formula; space group; case; method; remark; result
missing oxygen atom in amorphous In-Zn oxide with an In-to-Zn atomic ratio of 2:1; -; structure 1, 168 atoms per cell, EF = EC, μ = ½E(O₂); DD-PBE0; "a learned potential made the glass; not checked against measurements"; E_form,min + E_mig (long-range), charge +2 2.78 eV
Si0.5Ge0.5(100)-(2×1), with one H on each dimer atom; -; "surface Si atom (bonded to H, Si and Ge, and to O of the adsorbate; level with the adsorbate-free surface's top heavy atom) beside reacted AlMe2(OiPr) (inserted into a surface Ge-Si bond), coverage 0.82 per nm²"; HSE06 ΔSCF on r²SCAN+rVV10 geometries; "its lab check passed, but had no case like this; one random arrangement of the alloy; other products may be lower"; "EB(Si 2p3/2) (adsorbate-free surface E_vac = 0, calibrated to one experimental line) 105.36 eV; Si 2p3/2 chemical shift referenced to the substrate's own Si 2p3/2 line 1.36 eV"
gas-phase dissociation Rh(MeCp)(CO) → Rh(CO) + MeCp; -; -; B2GP-PLYP-D3(BJ)//ωB97X-D3(BJ); "not checked against measurements; a ground state's spin is unsure"; bond dissociation energy at 0 K 3.22 eV
IGZO; P2/m; complex formed by an indium vacancy defect and a gallium antisite on the zinc site (VIn–GaZn), Ga and Zn ordered in rows, charge -1, spin 1/2, on the In site with 6 O at a mean 2.19 Å, about Cs symmetry, nucleus: Ga with 5 O at 1.87 to 2.17 Å, 3.7 Å from the atom with the most spin, mean of 2 alike; PBEsol on HSE06 geometries; -; "⁶⁹Ga quadrupole coupling constant 7.98 MHz; net spin within the atom's Voronoi cell 0.000 electrons"
P63mc 4H-SiC with 2.78% P occupancy of the C sublattice (1.3×10²¹ cm⁻³); -; neutral dopant in a periodic supercell, hexagonal site with 4 Si neighbors, undoped r2SCAN lattice parameters, 3m site symmetry, without SOC; r2SCAN meta-GGA; "not checked against measurements; another form is close in energy, and other methods may prefer it"; "band velocity at the Fermi surface normalized to the undoped band's (corrected for the dopant array's band folding) 0.99; Bloch character of the unfolded band at the Fermi energy 92 %; P character of the band at the Fermi surface 3.4 %; fraction of the band on the replaced host atom prior to doping, at the Fermi surface 0.7 %"
polar orthorhombic (Pca21) Hf₀.₅Zr₀.₅O₂ with Ga on 12.5% of the cation sites and Nb on 12.5% of the cation sites; -; no applied stress, random alloy modelled by one Hf₁₂Zr₁₂Ga₄Nb₄O₆₄ SQS, single-domain, axis convention: 1 the longest axis, 3 parallel to P on the fluorite-referenced branch; DFT-LDA; "not checked against measurements; functionals disagree widely"; 33 component of the piezoelectric stress tensor e -1.89 C/m2
TiSi₂(001) (Strukturbericht C54, clean surface); -; "surface Si atom (bonded to Si and 4 Ti, and to C of the adsorbate; level with the adsorbate-free surface's top heavy atom) beside reacted hexafluorobutadiene (split into C4F3 (on Si and Ti) and 3 × F (on Ti)), surface concentration Γ = 0.64 nm⁻²"; PBEsol ΔSCF on r²SCAN+rVV10 geometries; "its lab check passed, but had no case like this; the thin slab distorts; the surface is metastable, as it has a lower form; other products may be lower"; "BE(Si 2p3/2) relative to the Fermi edge with single-line experimental calibration 99.55 eV; Si 2p3/2 chemical shift referenced to the substrate's own Si 2p3/2 line 0.39 eV"
pair of neutral O and Pb atoms in vacuum; -; ΔE = E_pair − ΣE_atom, lowest electronic state identified; scalar-relativistic r²SCAN; "not checked against measurements; lacks spin-orbit coupling, which matters here"; "energy relative to the separated atoms at R = 0.9 Å 126.3 eV; energy relative to the separated atoms at R = 1 Å 79.01 eV; energy relative to the separated atoms at R = 1.1 Å 48.39 eV; energy relative to the separated atoms at R = 1.2 Å 27.78 eV; energy relative to the separated atoms at R = 1.3 Å 14.42 eV; energy relative to the separated atoms at R = 1.4 Å 5.974 eV"
ZrCp(NMe2)3 adsorbed on Si(111), with one CH3 on each top Si atom; -; associative (non-dissociative) adsorption at 0.87 nm⁻²; r²SCAN+rVV10; -; "surface preparation energy (distortion to the adsorption geometry) 0.00 eV; deformation energy of the adsorbate 0.03 eV; interaction energy between the distorted adsorbate and distorted surface -0.58 eV; nonlocal dispersion contribution to the adsorption energy -0.48 eV"
the gas-phase dissociative electron attachment e⁻ + MoMeCl3 → MoCl3⁻ + CH3; -; -; CCSD(T)//ωB97X-D3(BJ); not checked against measurements; thermodynamic threshold energy at 0 K -0.24 eV
monoclinic zirconia; P2₁/c; complex formed by hydrogen at an interstitial site and hydrogen at an interstitial site (Hᵢ–Hᵢ), charge -1, spin 1/2, about C1 symmetry, nucleus: Zr with 7 O at 2.05 to 2.28 Å, 5.72 Å from the atom with the most spin; HSE06 hybrid DFT; "not checked against measurements; this charge is never the stable one"; "quadrupolar coupling constant of ⁹¹Zr -23.9 MHz; ηQ 0.15"
decomposition of adsorbed Ni(CH₃N(CH₂)CH₂CH₂N(CH₃)CH₃)Cl₂ to adsorbed NiCl₂ and CH₃N(CH₂)CH₂CH₂N(CH₃)CH₃ species on the Al/Ni-terminated (110) surface of NiAl; -; -; rev-vdW-DF2; "this method missed its lab check; the barrier may be far too high, as the path may not begin at the reactant's lowest pose"; activation energy from the adsorbed reactant 0.69 eV
non-crystalline In–Ga–Zn oxide with [In]:[Ga]:[Zn] = 4:1:1; -; O atom (bonded to 3 In and 1 Ga at 1.98 to 2.29 Å), defect-free, melt-quenched sample 4; r²SCAN with semicore states; "such values missed their lab check; a learned potential made the glass"; nuclear quadrupole coupling constant C_Q of ¹⁷O -1.69 MHz
rhombohedral lithium niobate; R3c; arsenic at an interstitial site (Asᵢ); DD-RSH-CAM; "a lower state may be missing; the guest may have taken a host atom's site; this method missed its lab check on levels"; "ZPL energy for hole capture by the +2 charge state 4.99 eV; lattice relaxation energy for hole capture by the +2 charge state 0.78 eV; average vibrational quantum for hole capture by a center of charge +2 100 meV; Huang–Rhys factor (lower bound) for hole capture in the +2 charge state 7.8; classical nonradiative hole-trapping barrier (defect charge +2 before capture) 5.67 eV; vertical emission energy for radiative hole capture by the +2 state 4.21 eV"
α-silicon nitride; -; substitutional yttrium on the silicon site (YSi), 6c site, 4-fold coordinated by nitrogen, average site–N distance 1.74 Å; HSE06 hybrid DFT; not checked against measurements; "ZPL energy for electron capture by the 0 charge state 4.66 eV; lattice reorganization energy λ (e⁻ capture, initial q = 0) 1.72 eV; vertical emission energy for radiative electron capture by the 0 state 2.94 eV; full width at half maximum of the emission band at 300 K for electron capture at charge 0 0.87 eV"
4H-SiC; P63mc; Co on Si's site, on the hexagonal site of Si, net spin 1 μB at charge 0 and 2 μB at charge -1, in a metastable form at charge -1; HSE06 hybrid DFT; -; "ΔQ (0/-1) 0.78 amu^½ Å; max. atomic displacement, 0/-1 0.08 Å"
amorphous HfO₂ surface with an OH density of 6.7 nm⁻²; -; MoO2Br2 adsorbed, 1.19 nm² surface unit cell; r²SCAN+rVV10; one patch of a glass that a learned potential made; "adsorption-induced dipole moment per cell, positive if its positive end points away from the surface -0.63 e Å; zero-point energy (ZPE) contribution to the adsorption energy 0.04 eV; harmonic-limit adsorption entropy at 250 °C, 1 bar -200 J/(mol K)"
gas-phase reaction GaI3 + H2S → GaI2(SH) + HI; -; -; PBE0-D3(BJ); -; "size of the imaginary frequency along the reaction coordinate at the transition state 180 cm-1; dTS(S-H), breaking bond 1.975 Å; dTS(Ga-I), breaking bond 2.945 Å; RTS(I-H) for bond formation 1.731 Å; RTS(Ga-S) for bond formation 2.275 Å"
gas-phase dissociative electron attachment e⁻ + ZrCp(OH)3 → ZrCp(OH)2 + OH⁻; -; -; PBE0-D3(BJ)//ωB97X-D3(BJ); not checked against measurements; thermodynamic threshold energy at 0 K 3.31 eV
gaseous MoCpCl(CO); -; name: carbonylchloro(cyclopentadienyl)molybdenum; binary-encounter-Bethe (BEB) theory on Hartree-Fock orbitals with an ωB97M-V threshold; "not checked against measurements; Hartree-Fock's electronic state may differ from DFT's"; "peak electron-impact TICS 20.6 Å²; peak position of the electron-impact ionization cross section 76 eV"
Al(CH3)3 adsorbed on the bare GaP(110) surface; -; associative (non-dissociative) adsorption at 0.80 nm⁻²; ωB97M-V//r²SCAN+rVV10; "the same calculation in r2SCAN+rVV10 missed its lab check; counts from the monomer, though the vapour can be largely dimers"; Ead (negative values indicate attraction to the surface) -1.38 eV
gas-phase reaction Cr(CO)5(PMe3) → Cr(CO)5 + PMe3; -; -; a collision-limit estimate on ωB97M-V//PBE0-D3(BJ); not checked against measurements; "log10 of an upper bound on the high-pressure rate constant in s⁻¹ at 200 °C -3.0; log10 of an upper bound on the high-pressure rate constant in s⁻¹ at 300 °C 0.7; log10 of an upper bound on the high-pressure rate constant in s⁻¹ at 400 °C 3.3"
zinc-blende GaAs; F-43m; Cu on Ga's site, charge -2, no free-carrier scattering; r²SCAN + T-matrix and Boltzmann transport; "this method missed its lab check on dopants that give free carriers; the defect's scattering is probably a little low; the change in the bonds probably reaches beyond the atoms calculated"; "κph (T = 300 K, n_def = 1 × 10¹⁷ cm⁻³) 42.6 W m⁻¹ K⁻¹; κL at 300 K with 1 × 10¹⁸ defects/cm³ 42.5 W m⁻¹ K⁻¹; kL (300 K, defect conc. 1e19 cm⁻³) 41.5 W m⁻¹ K⁻¹; lattice contribution to the thermal conductivity at 300 K with 1 × 10²⁰ defects per cm³ 35.0 W m⁻¹ K⁻¹; kL (300 K, defect conc. 1e21 cm⁻³) 20.2 W m⁻¹ K⁻¹"
pair of neutral Kr and Rh atoms in vacuum; -; ΔE = E_pair − ΣE_atom, lowest electronic state identified; scalar-relativistic r²SCAN; not checked against measurements; "energy relative to the separated atoms at R = 0.7 Å 787.1 eV; energy relative to the separated atoms at R = 0.8 Å 487.9 eV; energy relative to the separated atoms at R = 0.9 Å 302.9 eV; energy relative to the separated atoms at R = 1 Å 187.6 eV; energy relative to the separated atoms at R = 1.1 Å 117.7 eV; energy relative to the separated atoms at R = 1.2 Å 74.80 eV"